[r2SCAN + T-matrix and Boltzmann transport] α-alumina (R-3c, #167), point defect Ru_Al, net charge -1 per defect, number density 1 x 10^20/cm^3, scattering by free charge carriers excluded (remark: this method missed its lab check on dopants that give free carriers; the defect's scattering is probably a little low): phonon thermal conductivity normal to the c-axis at room temperature = 29.4 W m⁻¹ K⁻¹, lattice thermal conductivity along the c axis at room temperature = 29.8 W m⁻¹ K⁻¹
[r2SCAN meta-GGA] amorphous In-Ga-Zn-O (In:Ga:Zn = 2:1:2), O atom (bonded to 1 In, 1 Ga and 2 Zn; 2.48 Å from the defect) at an O vacancy holding one H (charge +1; as H on metal; the missing O was bonded to 2 In and 2 Zn; nearest metals Zn at 1.8 Å, Zn at 1.9 Å, In at 2.2 Å, In at 2.6 Å and Ga at 3.4 Å) (remark: not checked against measurements; a learned potential made the glass; without the cell's charged background, about 0.2 eV higher per unit of positive charge; with the core hole its sign may differ): O 1s binding energy shift in the initial-state approximation, relative to the O mean in the pristine film = 0.59 eV, change in the atom's initial-state O 1s binding energy on introducing the defect = 0.23 eV
[r2SCAN meta-GGA] low-density a-InGaZnO4 (ρ = 4.75 g/cm³), Ga atom (neighbours O at 1.86, 1.86 and 1.86 Å; H at 1.54 Å; nearest metal Zn at 3.16 Å; 1.54 Å from the defect) at an O vacancy holding two H (charge 0; as two H on metals; the missing O was bonded to 2 In, 1 Ga and 1 Zn; nearest metals Zn at 2.0 Å, Ga at 2.4 Å, In at 2.5 Å, In at 2.5 Å and Ga at 3.3 Å) (remark: not checked against measurements; a learned potential made the glass; with the core hole its sign may differ): Ga 1s binding energy shift in the initial-state approximation, relative to the Ga mean in the pristine film = -0.02 eV, change in the atom's initial-state Ga 1s binding energy on introducing the defect = -0.08 eV
[PBEsol on r2SCAN geometries] interstitially incorporated Cu in amorphous HfAl2O5, averaged over the lowest-energy site in each cell (remark: not checked against measurements; a learned potential made the glass): charge-state transition level (2+/1+) referenced to the VBM = 1.03 eV
[LC-ωPBE-D3(BJ)/SMD//B3LYP-D4] the aqueous cleavage of the Si-N bond of SiH3-NHSiH3 (a cluster model of hydrogen-rich nitride or polysilazane) by OH⁻, 3 further explicit waters, etchant at 1 mol/L, associative path (remark: this method missed its lab check; the change with temperature is unreliable; ωB97M-V's Si-N barriers are far below those from measured etch rates): common logarithm of the transition-state theory (TST) rate per bond per second in 1 molar etchant at 80 °C = 4.2
[HSE06-D3(BJ)//r2SCAN+rVV10] amorphous HfO2 with 6.7 F per nm², reaction Hf* + 4 F* + 3 CH3OH(g) → Hf vacancy + HfF(OCH3)3(g) + 3 HF(g) at a top Hf atom (originally bonded to 5 F and 1 O), 1.19 nm² cell (remark: r2SCAN+rVV10 missed its lab check on which materials etch; one patch of a glass that a learned potential made; the surface is metastable, as it has a lower form): overall reaction energy per removed atom = 5.16 eV
[rev-vdW-DF2] dissociation of adsorbed SiFI2 into SiFI* and I* on Si-terminated C54 TiSi2(111) (remark: not checked against measurements): ΔE_rxn (species adsorbed separately) = -0.12 eV
[RPBE on rescaled r2SCAN geometries] RhAl (rhodium aluminide) (Pm-3m, #221), N bound to the Al vacancy, 4 Al and 1 Rh neighbouring N, after migration of one Rh from its own sublattice to that of Al, energy to create the vacancy included, N supplied by N2 gas, Al removed to a pure Al reservoir (remark: not checked against measurements): solution energy E_sol excluding zero-point energy = 4.73 eV, zero-point-corrected dissolution energy (zero-point term from r²SCAN) = 4.76 eV
[r2SCAN+rVV10 on rev-vdW-DF2 geometries] α-quartz SiO2(0001) with 9.7 geminal silanols per nm², ordered monolayer of the silanetriol C11H26O3Si (O-H* + R-Si(OH)3 → O-Si(OH)2R* + H2O, R = undecyl), 3.25 molecules per nm², 2 per cell (remark: this kind of calculation missed its lab check; such changes were mostly too negative; the silanes aren't cross-linked; includes a rearrangement of the surface): coating-induced vacuum level shift without band bending = -0.30 eV
[HSE06 hybrid DFT] diamond cubic Si (Fd-3m), interstitial Ru, charge +1, spin 1/2, about D2d symmetry, nucleus: Si with 4 Si at 2.35 to 2.38 Å and 1 Ru at 2.77 Å, 2.77 Å from the atom with the most spin, mean of 2 alike: Voronoi spin population of the atom = 0.015 electrons, N_p↑ − N_p↓ in the atom's PAW sphere = -0.003 electrons, integrated d spin density inside the atomic PAW sphere = 0.006 electrons
[r2SCAN-D4//ωB97X-D3(BJ)] an intermediate of the gas-phase ligand exchange Pt(acac)2 + SiH2Cl2 → Pt(acac)Cl + SiH2ClOC(CH3)(CHC(CH3)(O)), singlet, with both the old and the new bonds; acac: acetylacetonate (remark: not checked against measurements): enthalpy minus the summed enthalpies of the isolated reactants, all at 298 K = 47.2 kJ/mol
[PBEsol ΔSCF on r2SCAN+rVV10 geometries] bare W(110), O atom (in C8H10O2Ru; bonded to C, and to W of the surface) of reacted tricarbonyl(2,3-dimethylbutadiene)ruthenium (split into C8H10O2Ru (on W) and CO (on W)), coverage 0.88 per nm² (remark: not checked against measurements; other products may be lower): shift in oxygen 1s binding energy, after addition of the substrate's work function before adsorption, from that of oxygen bonded to carbon in Ru(dmbd)(CO)3 vapour = -3.29 eV
[optB88-vdW//rev-vdW-DF2] OCHNCHO(ads) → CHNCHO(ads) + O(ads) on the Cu(111) surface (remark: not checked against measurements): ΔE_rxn (species adsorbed separately) = 1.93 eV
[r2SCAN-D4//ωB97X-D3(BJ)] gas-phase dissociation Ir(dmae)2 → Ir(dmae) + dmae, dmae: 2-dimethylaminoethoxo (remark: not checked against measurements): bond strength (BDE, 0 K) = 5.58 eV
[a mean-field microkinetic model on r2SCAN+rVV10//rev-vdW-DF2 (worse than guessing on published processes)] thermal ALD of Mo on Mo(110) using MoCl4 and (CH3)2NNH2, doses: 10 Pa for 2 s then 100 Pa for 10 s, with 5 s purges (remark: this model missed its lab check; no growth of Mo; that may be false, as this functional puts deposition too far uphill): net Mo loading per cycle at T = 100 °C = 0.00 atoms/nm², net Mo loading per cycle at T = 200 °C = 0.00 atoms/nm²
[ωB97M-V//ωB97X-D3(BJ)] gaseous ScI2⁻, anion of: scandium diiodide (remark: spin-contaminated): lowest-energy spin multiplicity = 1